{"formula": "a 5-layer stack of MoS2 in AbA BcB AbA BaB AbA stacking", "case": "sites lettered from the bottom, anions in capitals", "xc": "DFT-LDA", "remark": "not checked against measurements", "avg. ESP at layer 2 atoms minus avg. ESP at layer 1 atoms (bottom-up numbering) [mV]": -65.9, "avg. ESP at layer 3 atoms minus avg. ESP at layer 2 atoms (bottom-up numbering) [mV]": 78.1, "avg. ESP at layer 4 atoms minus avg. ESP at layer 3 atoms (bottom-up numbering) [mV]": -0.6, "avg. ESP at layer 5 atoms minus avg. ESP at layer 4 atoms (bottom-up numbering) [mV]": -12.9}
{"formula": "GaN in the P63mc structure containing 6.1×10²⁰ tin impurities per cubic centimeter on 1.39% of the gallium lattice positions", "case": "periodic array of neutral dopants, at the undoped r2SCAN lattice, no spin-orbit coupling", "xc": "r2SCAN meta-GGA", "remark": "the same calculation in HSE06 missed its lab check", "EF − EV [eV]": 3.182, "absorption-edge blueshift [eV]": 0.976, "electron conductivity effective mass [m₀]": 0.390, "unscreened plasma frequency [eV]": 1.47}
{"formula": "NiCp adsorbed on Al/Ni-terminated NiAl(110) precovered with 3.7 I per nm²", "case": "1.64 nm² cell", "xc": "optB88-vdW//rev-vdW-DF2", "remark": "the same calculation in rev-vdW-DF2 missed its lab check on clean surfaces", "formation energy w.r.t. Ni(s) + CH4(g) + H2(g) [eV]": 4.76}
{"formula": "HfO2/SiO2 on Si(001) (model 2)", "case": "O atom (bonded to 2 Si at 1.64 to 1.65 Å with an angle of 152°; 1.6 Å from the defect's centre; 0.1 Å into the Si from the Si/SiO2 interface at the channel's lower face) at a Si dangling bond (backed by two Si and one O) (charge 0; spin moment 1 μB; 0.6 Å into the Si from the Si/SiO2 interface at the channel's lower face) in a stack", "xc": "PBEsol ΔSCF on HSE06 geometries", "remark": "atoms' shifts narrowly missed their lab check; one small model of the interface", "initial-state term of ΔEB(O 1s) relative to the same atom in the defect-free model [eV]": 0.09, "O 1s ΔBE, final-state part (with defect minus without, same atom) [eV]": -0.18}
{"formula": "free pair of neutral sodium and cesium atoms", "case": "lowest electronic state found, classical scattering by the repulsive part of the potential, by centre-of-mass energy", "xc": "scalar-relativistic PBE0", "remark": "not checked against measurements; the basis may hold a barely bound electron too tightly", "cross section for momentum transfer at an energy of 3000 eV [Å²]": 0.528}
{"formula": "CH3NH2/Ir(111)", "xc": "RPBE//rev-vdW-DF2", "remark": "the same calculation in rev-vdW-DF2 missed its lab check", "E_ads (negative if bound) [eV]": -0.75, "formation energy E_f with respect to gaseous CH4, NH3 and H2 [eV]": 0.41}
{"formula": "bixbyite In2O3", "sg": "Ia-3", "case": "zinc substituting for indium, charge 0, spin 1/2, on the In site with 6 O at a mean 2.19 Å, about C2 symmetry, nucleus: In with 6 O at 2.12 to 2.42 Å, 2.42 Å from the atom with the most spin, mean of 2 alike", "xc": "HSE06 hybrid DFT", "remark": "a lower, rearranged state exists; the isotropic part lacks core polarization", "smallest-magnitude principal component of the indium-115 hyperfine interaction [MHz]": -157, "¹¹⁵In A-tensor principal component (middle in magnitude) [MHz]": -163, "¹¹⁵In HFC tensor principal value of greatest magnitude [MHz]": -164}
{"formula": "wurtzite AlN with Sc on an Al site and O on an N site, paired, at the 180° domain wall on (21-30)", "case": "an IDB* with a kink every 2½ cells, whose step moves those kinks, charge +1, defect at (0.333, 0.667, 0) and (0.333, 0.667, -0.5) of the non-polar parent's cell, one defect per 82 Å² of wall", "xc": "r²SCAN+rVV10", "remark": "not checked against measurements", "barrier to domain-wall motion in the defect-free reference, same wall area [eV]": 1.025}
{"formula": "MoOF4 + AlI3 → MoOF3I + AlFI2 (gas-phase ligand exchange)", "xc": "ωB97X-D3(BJ)", "d(Mo-F) for the reacting bond of reactant 1 [Å]": 1.84, "Mayer bond order of the reacting Mo-F bond in the first reactant": 0.90, "Hirshfeld charge of Mo in the first reactant [e]": 1.13, "separation between the Al and I atoms of the second reactant's reacting bond [Å]": 2.43, "Mayer bond order of the second reactant's reacting aluminum–iodine bond": 1.29, "Hirshfeld charge at the Al center of the second reactant [e]": 0.35}
{"formula": "clean W(110)", "case": "reaction Mo(NtBu)2(NMe2)2 → Mo(NtBu)2(NMe2)* + NMe2* (Mo(NtBu)2(NMe2)2 = bis(tert-butylimido)bis(dimethylamido)molybdenum) at a full inhibitor layer of butanal (bound by butanal → C4H7O* + ½ H2; 4.0 per nm²), 1.48 nm² cell, gas at 10 Pa", "xc": "transition-state theory on rev-vdW-DF2//r²SCAN+rVV10", "remark": "not checked against measurements; a structure isn't fully relaxed; from a constrained structure, not a true saddle; the final products' energy is unknown; the inhibitors move aside, over an unknown barrier; with estimated vibrations", "lg(r_net / s⁻¹) per site, competing pathways excluded, T = 150 °C": -56.1, "lg(r_net / s⁻¹) per site, competing pathways excluded, T = 250 °C": -46.7, "lg(r_net / s⁻¹) per site, competing pathways excluded, T = 350 °C": -40.2}
{"formula": "aqueous reaction with reactants HBr and Ga(OH)2(NH2)(H2O) and products NH3 and GaBr(OH)2(H2O)", "case": "undissociated molecules at 1 mol/L in pure water, no explicit solvent", "xc": "ωB97M-V/SMD//B3LYP-D4", "remark": "checked against only a few measurements", "free-energy change ΔG from reactants to products at 25 °C [kJ mol⁻¹]": -32.7, "change in electronic energy on reaction [kJ mol⁻¹]": -38.1}
{"formula": "a-Si3N4 with 4.3 NH2/nm² and 4.3 NH/nm²", "case": "reaction N-[C3H7Cl2Si]* + Ru(EtCp)2 → N-Ru(EtCp)* + [C3H7Cl2Si]EtCp (Ru(EtCp)2 = bis(ethylcyclopentadienyl)ruthenium) at a full inhibitor layer of trichloro(propyl)silane (bound by Si(nPr)Cl3 + H* → SiC3H7Cl2* + HCl; 2.6 per nm²), 1.16 nm² cell, gas at 10 Pa", "xc": "transition-state theory on HSE06-D3(BJ)//r²SCAN+rVV10", "remark": "not checked against measurements; from a constrained structure, not a true saddle; its edge-sharing tetrahedra may be unusually reactive; one patch of a glass that a learned potential made; the slab has a lower form; with estimated vibrations", "log10 of the first-order rate constant for reaction of the adsorbed species, in s⁻¹, at 250 °C": -48.7}
{"formula": "amorphous In-Ga mixed oxide with a molar In-to-Ga ratio of 1:2", "case": "O atom (bonded to 2 Ga; 1.88 Å from the defect) at interstitial H (charge +1; as a hydroxyl; nearest metals Ga at 2.4 Å, In at 2.5 Å, Ga at 2.6 Å, In at 2.7 Å and Ga at 2.8 Å)", "xc": "HSE06 on r²SCAN geometries", "remark": "such values missed their lab check; a learned potential made the glass", "¹⁷O quadrupolar coupling constant C_Q [MHz]": -4.78}
{"formula": "amorphous HfO2 with 6.7 OH per nm²", "case": "reaction [C4H12NSi]* + Ru(tmm)(CO)3 → [C4H12NSi]Ru(tmm)(CO)2* + CO (Ru(tmm)(CO)3 = tricarbonyl(trimethylenemethane)ruthenium) at a full inhibitor layer of bis(dimethylamino)dimethylsilane (bound by SiMe2(NMe2)2 + H* → SiC4H12N* + C2H7N; 1.7 per nm²), less one molecule per cell,, 1.19 nm² cell, gas at 10 Pa", "xc": "transition-state theory on optB88-vdW//r²SCAN+rVV10", "remark": "not checked against measurements; an unconfirmed saddle; one patch of a glass that a learned potential made; with estimated vibrations", "log10 of the first-order rate constant for reaction of the adsorbed species, in s⁻¹, at 250 °C": -10.6}
{"formula": "the reaction RuO(cod)* → RuO* + cod* on Ru(0001)", "case": "cod: 1,5-cyclooctadiene", "xc": "harmonic transition-state theory on rev-vdW-DF2", "remark": "this method missed its lab check on barriers; the saddle has no imaginary mode on a rigid slab; DFT didn't follow the whole path", "log10(kf/s⁻¹) at 200 °C": -1.8, "log10(kf/s⁻¹) at 300 °C": 0.6, "log10(kf/s⁻¹) at 400 °C": 2.2, "log10 of the site-normalized backward rate constant in s⁻¹ at unit coverages, 300 °C": 1.5}
{"formula": "elementary step CH2CH* + O* → C2H2* + OH* on Rh(211)", "xc": "optB88-vdW//rev-vdW-DF2", "remark": "the same calculation in rev-vdW-DF2 missed its lab check", "activation energy Ea (reference: reactants adsorbed separately) [eV]": 1.23}
{"formula": "gas-phase dissociation GaMe2Ph → GaMePh + CH3", "xc": "B2GP-PLYP-D3(BJ)//ωB97X-D3(BJ)", "remark": "not checked against measurements", "energy required to break the bond at T = 0 K [eV]": 3.23}
{"formula": "free pair of neutral arsenic and palladium atoms", "case": "lowest electronic state found, classical scattering by the repulsive part of the potential, by centre-of-mass energy", "xc": "scalar-relativistic CCSD(T)", "remark": "not checked against measurements", "cross section for momentum transfer at an energy of 100 eV [Å²]": 4.39, "cross section for momentum transfer at an energy of 300 eV [Å²]": 2.88, "cross section for momentum transfer at an energy of 1000 eV [Å²]": 1.57, "cross section for momentum transfer at an energy of 3000 eV [Å²]": 0.832}
{"formula": "a shorted capacitor of wurtzite AlN (0001) between Zr-ended ZrB2(0001) electrodes", "case": "8 cation planes thick, AlB2-type ZrB2 strained to fit the film, abrupt single-domain model", "xc": "PBEsol on r²SCAN+rVV10 geometries", "remark": "the same calculation in r2SCAN+rVV10 missed its lab check; includes any change in the interface's bonding", "change in the interfacial barrier EC − EF on ferroelectric switching (P away from minus toward the electrode) [eV]": -2.05}
{"formula": "CaF2", "sg": "Fm-3m", "case": "migration of the arsenic interstitial, path: the lowest for long-range travel within one plane, charge -1", "xc": "DFT (PBEsol)", "remark": "not checked against measurements", "diffusion barrier [eV]": 0.15}
{"formula": "wurtzite-type AlN with Sc substituting 25% of the cations in c-axis-oriented columns", "case": "stress-free, Al36Sc12N48 cell, uniform polarization reversal through the layered hexagonal structure", "xc": "r²SCAN+rVV10", "Ps along c (ΔP/2) [μC cm⁻²]": 116.6, "mean displacement of the anion sublattice relative to the cation sublattice [Å]": 1.091, "effective charge per anion over the polarisation reversal path [e]": -2.99}
{"formula": "a-Al2O3 with OH coverage of 7.2 nm⁻²", "case": "C atom (bonded to 2 O and C) of intact adsorbed tBuCOOH, coverage 0.90 per nm²", "xc": "r²SCAN ΔSCF on r²SCAN+rVV10 geometries", "remark": "one small patch, and a learned potential made the glass; the surface is metastable, as it has a lower form; less sure, as electrons probably drifted into a level that the hole pulls down", "C 1s core ionization energy (relative to the vacuum level of the surface with no adsorbate, calibrated using one experimental peak) [eV]": 294.72}
{"formula": "free-standing HfO2 slab (parent phase: monoclinic P21/c, orientation: (-111), cation layers: 6)", "case": "bare, doped with 1 Ca for Hf and 1 O vacancy per 44 Å² cell, dopants in the second cation layer", "xc": "PBEsol on r²SCAN+rVV10 geometries", "remark": "the same calculation in r2SCAN+rVV10 missed its lab check", "segregation energy from the film's middle (negative if favorable) [eV per Ca]": -0.355}
{"formula": "gas-phase reaction Bi(NEtMe)3 → Bi(NHMe)(NEtMe)2 + C2H4", "xc": "ωB97M-V//PBE0-D3(BJ)", "remark": "not checked against measurements", "enthalpy change of the reaction at 298 K [kJ mol⁻¹]": 82.6, "ΔG (298 K, 1 bar) [kJ mol⁻¹]": 31, "ΔG (500 K, 1 bar) [kJ mol⁻¹]": -5, "ΔG (700 K, 1 bar) [kJ mol⁻¹]": -41}
{"formula": "COOH(ads) → CO(ads) + OH(ads) on NiSi(010) (Ni–Si termination, axis order b < a < c)", "xc": "harmonic transition-state theory on RPBE//rev-vdW-DF2", "remark": "the saddle is mainly another motion than the bond's breaking", "log10(kf/s⁻¹) at 200 °C": 8.7, "log10(kf/s⁻¹) at 300 °C": 9.6, "log10(kf/s⁻¹) at 400 °C": 10.2, "log10 of the site-normalized backward rate constant in s⁻¹ at unit coverages, 300 °C": -0.1}
{"formula": "4H-CSi", "case": "yttrium substituting for carbon, on the 2a site with 4 Si neighbours at a mean 1.89 Å, in the growth that favours it most, with chemical potentials relative to the elements of -1.62 eV for Y and -0.4 eV for C", "xc": "r²SCAN with HSE06 band edges", "remark": "not converged with the cell's size; not checked against measurements", "formation energy (charge +2, Fermi level at VBM) [eV]": 7.38, "formation energy (charge +1, Fermi level at VBM) [eV]": 9.47, "formation energy (charge 0, Fermi level at VBM) [eV]": 12.09, "formation energy (charge -1, Fermi level at VBM) [eV]": 14.69, "energy of defect formation with the Fermi level at the gap centre [eV]": 10.51}
{"formula": "Al(C2H5)Cl(ads) → Al(C2H5)(ads) + Cl(ads) on IrAl(110) with mixed Al/Ir termination", "xc": "harmonic transition-state theory on optB88-vdW//rev-vdW-DF2", "remark": "the same calculation in rev-vdW-DF2 missed its lab check on barriers", "log10(kf/s⁻¹) at 200 °C": 10.2, "log10(kf/s⁻¹) at 300 °C": 10.6, "log10(kf/s⁻¹) at 400 °C": 11.0, "log10 of the site-normalized backward rate constant in s⁻¹ at unit coverages, 300 °C": 12.1}
{"formula": "gas-phase reaction Mo(OiPr)5 → Mo(OiPr)4 + OiPr", "xc": "a collision-limit estimate on r²SCAN-D4//PBE0-D3(BJ)", "remark": "not checked against measurements; a ground state's spin is unsure", "upper-limit estimate of log10(k∞ / s⁻¹) at T = 200 °C": -14.5, "upper-limit estimate of log10(k∞ / s⁻¹) at T = 300 °C": -8.4, "upper-limit estimate of log10(k∞ / s⁻¹) at T = 400 °C": -4.0}
{"formula": "bare GaAs(110) surface", "case": "reaction HfCl4 → HfCl3* + Cl* (dissociative adsorption), 1.35 nm² cell", "xc": "RPBE//r²SCAN+rVV10", "remark": "not checked against measurements", "adsorption energy before reaction (negative if bound) [eV]": 0.20, "energy change on going from the separated reactants to the product [eV]": 0.63}
{"formula": "aqueous cleavage of the Si-O bond of SiH2(SiH3)-OH (a cluster model of silicon) by F⁻", "case": "3 further explicit waters, etchant at 1 mol/L, associative path", "xc": "LC-ωPBE-D3(BJ)/SMD//B3LYP-D4", "remark": "this method missed its lab check", "relative Gibbs energy of the pre-reactive complex (25 °C, separated reactants as zero) [kJ mol⁻¹]": 22.1, "ΔG(separated reactants → intermediate adduct) at 25 °C [kJ mol⁻¹]": 37.8, "free energy of the product complex with respect to the isolated reactants at 25 °C [kJ mol⁻¹]": 39.0}
{"formula": "Si(100)-(2×1):H (one H on each dimer atom) with 5.1 H per nm² replaced by Cl", "case": "reaction H(surface) + HCl(g) → Cl(surface) + H2(g), 1.18 nm² cell", "xc": "rev-vdW-DF2//r²SCAN+rVV10", "remark": "r2SCAN+rVV10 missed its lab check on metals", "ΔEr averaged over coverage from 0 to this value [eV]": -0.82, "interval-averaged reaction energy (coverage from 3.4/nm² to the current coverage) [eV]": -0.79}
{"formula": "a-InGaZnO4 with OH coverage of 6.9 nm⁻²", "case": "O atom (in Cl4HOSi2; bonded to H and Si; donating an H bond to O) of the adsorbed product of the step O-Si(SiCl3)Cl2* + H2O → O-Si(SiCl3)Cl(OH)* + HCl (earlier: Si2Cl6 binds at O-H and loses Cl as HCl; SiCl3 = trichlorosilyl), coverage 0.86 per nm²", "xc": "PBEsol ΔSCF on r²SCAN+rVV10 geometries", "remark": "its lab check passed, but had no case like this; one small patch, and a learned potential made the glass; the surface is metastable, as it has a lower form; the product may have lower forms", "O 1s core ionization energy (relative to the vacuum level of the surface with no adsorbate, calibrated using one experimental peak) [eV]": 536.71, "O 1s core-level shift with respect to the substrate line [eV]": 2.07}